PBEsol on HSE06 geometries run on diamond (carbon), complex formed by substitutional magnesium and interstitial carbon, charge -1, spin 1/2, about Cs symmetry, nucleus: C with 3 C at 1.34 to 1.41 Å, part of the defect and with the most spin finished: isotropic HFCC for ¹³C = 51.4 MHz, b(¹³C) (where A∥ = a + 2b) = 73.2 MHz, atomic spin population (Voronoi partitioning) = 0.603 electrons
DD-PBE0 on HSE06 geometries run on 4H-silicon carbide, complex formed by a chlorine-on-carbon substitution and a silicon-on-carbon antisite defect, 4H polytype, charge +2, spin 1/2, on the hexagonal site of C and the quasi-cubic site of C, about Cs symmetry, nucleus: C with 4 Si at 1.87 to 1.90 Å, 4.37 Å from the atom with the most spin, mean of 2 alike finished: isotropic HFCC for ¹³C = 20.9 MHz, b(¹³C) (where A∥ = a + 2b) = 1.16 MHz, atomic spin population (Voronoi partitioning) = 0.013 electrons